Calculated properties

According to PBEsol, monoclinic RuVO<sub>4</sub> [P2<sub>1</sub>/c, monoclinic] has a mean distance from the V site to its 6 nearest neighbours of 1.928 Å. According to PBEsol, monoclinic VFeTiO<sub>5</sub> [Cm, monoclinic] has a mean distance from the V site to its 6 nearest neighbours of 1.986 Å.